Computed values

Compound; System; Theory; Remark; Result
C_O defect near the interface between amorphous SiO₂ and the amorphous InGaZnO₄ beneath it; within non-crystalline InGaZnO₄, 1.7 Å from interface no. 1; HISS; "one site in one model; one charge is only metastable; includes a wider rearrangement of the stack; an unsure charge correction; the same calculation in HSE06 missed its lab check"; Et − Ev (+4/+3), a-InGaZnO₄ 4.71 eV
Ti_Al defect near the interface between amorphous Al₂O₃ and the amorphous InGaZnO₄ beneath it; within non-crystalline Al₂O₃, 1.3 Å from interface no. 1; TASK; "one site in one model; one charge is only metastable; the same calculation in HSE06 missed its lab check"; Et − Ev (+1/0), a-InGaZnO₄ 2.86 eV
defect complex of Al_Ga and F near the interface of amorphous HfO₂ on amorphous InGaZnO₄; within non-crystalline InGaZnO₄, 1.0 Å from interface no. 1; TASK; "one site in one model; the passivant doesn't stay bonded at the defect; includes a wider rearrangement of the stack; involves a charge at which the stack's own anions bond to each other; the same calculation in HSE06 missed its lab check"; Et − Ev (+1/-1), a-InGaZnO₄ 1.01 eV